rhombohedral CdCl2 (0001)/hexagonal ZnO (0001)A interface
functional: r2SCAN+rVV10 with HSE06 band edges
valence band offset of the film with respect to the substrate: -1.80 eV
conduction band offset of the film with respect to the substrate: 0.538 eV

Cmc21 SrBi2Ta2O9(100) on P63/mmc CuAlO2(10-10)
functional: r2SCAN+rVV10 with HSE06 band edges
valence band offset of the film with respect to the substrate: -1.88 eV
conduction band offset of the film with respect to the substrate: -1.64 eV

rhombohedral AlF3 (01-12)/monoclinic NiWO4 (010) interface
functional: r2SCAN+rVV10 with HSE06 band edges
valence band offset of the film with respect to the substrate: -5.84 eV
conduction band offset of the film with respect to the substrate: 1.02 eV

P63/mmc GaS(0001) on P63/m LaBr3(10-10)
functional: r2SCAN+rVV10 with HSE06 band edges
valence band offset of the film with respect to the substrate: 1.65 eV
conduction band offset of the film with respect to the substrate: -0.471 eV

hexagonal BN (0001)/monoclinic Nb2O5 (001) interface
functional: r2SCAN+rVV10 with HSE06 band edges
valence band offset of the film with respect to the substrate: 2.49 eV
conduction band offset of the film with respect to the substrate: 3.90 eV

Fm-3m KCl(100) on Fm-3m LaP(100), fit 2
functional: r2SCAN+rVV10 with HSE06 band edges
valence band offset of the film with respect to the substrate: -3.75 eV
conduction band offset of the film with respect to the substrate: 2.77 eV

Fm-3m CdF2(110) on F-43m SiC(110)
functional: r2SCAN+rVV10 with HSE06 band edges
valence band offset of the film with respect to the substrate: -4.27 eV
conduction band offset of the film with respect to the substrate: -1.27 eV

monoclinic SrGa4O7 (001)/orthorhombic Ag2SiO3 (001) interface
functional: r2SCAN+rVV10 with HSE06 band edges
valence band offset of the film with respect to the substrate: -1.07 eV
conduction band offset of the film with respect to the substrate: 1.28 eV

cubic NaBr (100)/orthorhombic RbO (001) interface, lattice match 2
functional: r2SCAN+rVV10 with HSE06 band edges
valence band offset of the film with respect to the substrate: -4.71 eV
conduction band offset of the film with respect to the substrate: -2.87 eV

rhombohedral BaNiF6 (10-10)/cubic Bi12GeO20 (100) interface
functional: r2SCAN+rVV10 with HSE06 band edges
valence band offset of the film with respect to the substrate: -2.24 eV
conduction band offset of the film with respect to the substrate: -1.63 eV

GaSe (0001) (P-6m2)/rhombohedral NaInS2 (10-11) interface
functional: r2SCAN+rVV10 with HSE06 band edges
valence band offset of the film with respect to the substrate: 0.464 eV
conduction band offset of the film with respect to the substrate: -0.560 eV

hexagonal InN (11-20)/cubic BaSnO3 (110) interface, lattice match 2
functional: r2SCAN+rVV10 with HSE06 band edges
valence band offset of the film with respect to the substrate: 1.70 eV
conduction band offset of the film with respect to the substrate: -0.198 eV

cubic TiPtGe (110)/cubic HfO2 (110) interface
functional: r2SCAN+rVV10 with HSE06 band edges
valence band offset of the film with respect to the substrate: 3.26 eV
conduction band offset of the film with respect to the substrate: -0.663 eV

tetragonal ZnF2 (110)/cubic CaTe (100) interface
functional: r2SCAN+rVV10 with HSE06 band edges
valence band offset of the film with respect to the substrate: -4.32 eV
conduction band offset of the film with respect to the substrate: -0.190 eV

trigonal SnS2 (0001)/orthorhombic P (010) interface
functional: r2SCAN+rVV10 with HSE06 band edges
valence band offset of the film with respect to the substrate: -1.84 eV
conduction band offset of the film with respect to the substrate: 0.0478 eV

cubic NaF (100)/rhombohedral BaSiF6 (10-10) interface
functional: r2SCAN+rVV10 with HSE06 band edges
valence band offset of the film with respect to the substrate: 1.09 eV
conduction band offset of the film with respect to the substrate: -0.394 eV

Fm-3m KCl(110) on R-3m RbHoSe2(10-14)
functional: r2SCAN+rVV10 with HSE06 band edges
remark: 4f levels left out
valence band offset of the film with respect to the substrate: -3.05 eV
conduction band offset of the film with respect to the substrate: 0.981 eV

P63mc AlN(11-20) on F-43m BeSe(110)
functional: r2SCAN+rVV10 with HSE06 band edges
valence band offset of the film with respect to the substrate: -2.21 eV
conduction band offset of the film with respect to the substrate: 0.0937 eV

hexagonal ZnO (11-20)/monoclinic BiO2 (100) interface
functional: r2SCAN+rVV10 with HSE06 band edges
valence band offset of the film with respect to the substrate: 0.594 eV
conduction band offset of the film with respect to the substrate: 0.806 eV

cubic CaO (100)/hexagonal ZnO (10-10) interface
functional: r2SCAN+rVV10 with HSE06 band edges
valence band offset of the film with respect to the substrate: 0.106 eV
conduction band offset of the film with respect to the substrate: 2.90 eV

cubic CaS (100)/tetragonal SrO2 (001) interface
functional: r2SCAN+rVV10 with HSE06 band edges
valence band offset of the film with respect to the substrate: 0.917 eV
conduction band offset of the film with respect to the substrate: -0.392 eV

P21/c HfO2(10-1) on Pmn21 AgCd2GaS4(110)
functional: r2SCAN+rVV10 with HSE06 band edges
valence band offset of the film with respect to the substrate: -1.47 eV
conduction band offset of the film with respect to the substrate: 1.97 eV

trigonal MgO2H2 (0001)/cubic GaP (110) interface
functional: r2SCAN+rVV10 with HSE06 band edges
valence band offset of the film with respect to the substrate: 0.00105 eV
conduction band offset of the film with respect to the substrate: 4.33 eV

orthorhombic RuGa2 (010)/tetragonal Ca3BN3 (110) interface
functional: r2SCAN+rVV10 with HSE06 band edges
valence band offset of the film with respect to the substrate: 0.730 eV
conduction band offset of the film with respect to the substrate: 0.0279 eV

cubic LiCl (100)/tetragonal CuGaSe2 (103) interface
functional: r2SCAN+rVV10 with HSE06 band edges
valence band offset of the film with respect to the substrate: -3.19 eV
conduction band offset of the film with respect to the substrate: 3.34 eV

cubic KCl (100)/trigonal La2O2S (01-11) interface
functional: r2SCAN+rVV10 with HSE06 band edges
valence band offset of the film with respect to the substrate: -2.00 eV
conduction band offset of the film with respect to the substrate: 0.511 eV

cubic CaF2 (111)/tetragonal K2MgH4 (001) interface
functional: r2SCAN+rVV10 with HSE06 band edges
valence band offset of the film with respect to the substrate: -5.06 eV
conduction band offset of the film with respect to the substrate: -0.168 eV

cubic LiBr (100)/cubic MgSe (100) interface
functional: r2SCAN+rVV10 with HSE06 band edges
valence band offset of the film with respect to the substrate: -2.16 eV
conduction band offset of the film with respect to the substrate: 1.44 eV

cubic KBr (100)/orthorhombic Ag3PS4 (100) interface
functional: r2SCAN+rVV10 with HSE06 band edges
valence band offset of the film with respect to the substrate: -1.40 eV
conduction band offset of the film with respect to the substrate: 1.82 eV

cubic Li2O (111)/cubic HfO2 (111) interface
functional: r2SCAN+rVV10 with HSE06 band edges
valence band offset of the film with respect to the substrate: 3.03 eV
conduction band offset of the film with respect to the substrate: 4.27 eV

cubic Li2Te (111)/rhombohedral B6O (10-11) interface, lattice match 2
functional: r2SCAN+rVV10 with HSE06 band edges
valence band offset of the film with respect to the substrate: 0.0853 eV
conduction band offset of the film with respect to the substrate: 0.201 eV

cubic KCl (100)/hexagonal Ba4Ta2O9 (10-12) interface
functional: r2SCAN+rVV10 with HSE06 band edges
valence band offset of the film with respect to the substrate: -1.55 eV
conduction band offset of the film with respect to the substrate: -0.559 eV